| compound | symmetry | theory | remark | result |
|---|---|---|---|---|
| AgCuAl2Se4 | I-42m | HSE06 | - | computed smallest direct gap 1.75 eV; computed band gap including spin-orbit coupling 1.71 eV |
| Sr6Mg7H26 | C2/m, #12 | r2SCAN | - | average volume per atom 12 Å3/atom |
| Sr3Au4Sn7 | C2/m, #12 | r2SCAN | - | ρλ figure of merit along the worst transport axis 27.7 ×10⁻¹⁶ Ω m² |
| Hf2IrAu | P4/mmm, #123 | r2SCAN | elastically unstable | single-crystal elastic constant C11 162 GPa; single-crystal elastic constant C12 181 GPa; single-crystal elastic constant C13 176 GPa; single-crystal elastic constant C33 227 GPa; single-crystal elastic constant C44 57.1 GPa; single-crystal elastic constant C66 56.4 GPa |
| YFe6Sn6 | P6/mmm, #191 | r2SCAN | - | distance between nearest iron atoms 2.71 Å; nearest-neighbour bond length d(Fe–Sn) 2.71 Å; nearest-neighbour bond length d(Y–Sn) 3.02 Å |
| Ag9Au4Zn11 | Cmmm, #65 | r2SCAN | - | DOS(EF) 0.24 per eV per atom |
| KCuCrCl6 | C2, #5 | r2SCAN+U+rVV10 | - | effective mass of electrons 23.00 m₀ |
| Sr2Cu2HfSe5 | C2/m, #12 | r2SCAN | - | r2SCAN band gap without spin-orbit coupling 0.28 eV |
| LiSr3SbO6 | R-3c | r2SCAN | - | single-crystal elastic constant C11 184 GPa; single-crystal elastic constant C12 76.6 GPa; single-crystal elastic constant C13 46.1 GPa; single-crystal elastic constant C33 187 GPa; single-crystal elastic constant C44 45.1 GPa; single-crystal elastic constant C14 -5.4 GPa |
| Mg6Ni2Ga | Immm | r2SCAN | - | average Bader volume per Mg atom 8.1 Å3; average Bader volume per Ni atom 37.2 Å3; average Bader volume per Ga atom 41.0 Å3 |
| Sr2Pd2Ag | Immm, #71 | r2SCAN | metallic, and in good metals electrons carry most of the heat | B/G ratio 2.63; compressional wave velocity 3.64 km/s; transverse elastic wave velocity vt 1.83 km/s; Debye velocity 2.05 km/s; Debye characteristic temperature 210 K; minimum lattice thermal conductivity 0.48 W/m-K |
| Y6IrZn5 | Cmmm, #65 | r2SCAN | - | spectral reflectance R(λ) at 450 nm 47 %; spectral reflectance R(λ) at 550 nm 47 %; spectral reflectance R(λ) at 633 nm 48 %; spectral reflectance R(λ) at 650 nm 48 % |
| VCrPd | P4/nmm, #129 | r2SCAN | - | L* value 80; a* coordinate in CIELAB color space 1; yellowness (b*) 2; chroma (C*ab) 3 |
| Rb3CuO2 | P21/c, #14 | r2SCAN | - | r2SCAN band gap without spin-orbit coupling 1.88 eV |
| CeGdSe4S2 | Amm2, #38 | r2SCAN+rVV10 | - | bare plasma frequency ωpl 6.03 eV; rms Fermi velocity ⟨v_F²⟩^(1/2) 8.61 ×10⁵ m/s; figure of merit ρ0λ 17.6 ×10⁻¹⁶ Ω m²; largest principal plasma frequency 7.39 eV; ρλ product along the best axis 11.7 ×10⁻¹⁶ Ω m²; spin polarization P of the electric current -25 % |
| La2Cu2In3 | C2/m | r2SCAN | - | free-carrier plasma energy without interband screening 3.13 eV; unscreened plasma energy (minimum over polarisation directions) 2.87 eV; lowest plasmon energy ħω_pl 11.77 eV; quasi-static Q_LSPR (−ε1/ε2) at 633 nm 0.30; solar energy absorption of an opaque layer 39 %; VLT (10 nm film) 24 % |